[PBEsol] CaWO₃ (space group P2₁/c, No. 14): average W-site bond length (3 nearest neighbors) = 1.903 Å